Simulation summary

Crystal  Symmetry  System  Method  Remark  Result
rhombohedral Li₂MgN₂Zn  R3m, no. 160  -  r2SCAN meta-GGA  -  directionally averaged hole effective mass (harmonic mean) 0.513 m0
Cu2Al5  I4/mmm  (101) surface, 8.3 Å film  HSEsol  doubtful: it includes the strain energy of another functional's geometry  γ_surf 1.3 J/m2